Compound; Space group; System; Theory; Result
4H-SiC; P6_3mc; Mg at the Si position next to vanadium at the Si position, 4H polytype, charge -2, spin 1/2, on the quasi-cubic site of Si and the quasi-cubic site of Si, about C1 symmetry, nucleus: Si with 4 C at 1.82 to 1.90 Å, 3.05 Å from the atom with the most spin; DD-PBE0 on HSE06 geometries; local spin population from Voronoi analysis 0.005 electrons
monoclinic ZrO2; -; F–Hf complex (F_O–Hf_Zr), charge 0, spin 1/2, on the O site with 3 Zr at a mean 2.09 Å, about C1 symmetry, nucleus: Zr with 7 O at 2.09 to 2.28 Å, 3.37 Å from the atom with the most spin; HSE06; "local spin population from Voronoi analysis 0.115 electrons; spin-up minus spin-down s occupation in the atom's PAW sphere 0.008 electrons; d-projected spin magnetization within the atom's PAW sphere 0.081 electrons"
monoclinic HfO2; P21/c; interstitial Ag, charge +2, spin 1/2, about Ci symmetry, nucleus: Hf with 7 O at 2.03 to 2.25 Å and 1 Ag at 2.59 Å, 2.59 Å from the atom with the most spin, mean of 2 alike; HSE06; "local spin population from Voronoi analysis -0.009 electrons; Np↑ − Np↓ in the atom's PAW sphere -0.001 electrons; d-projected spin magnetization within the atom's PAW sphere -0.007 electrons"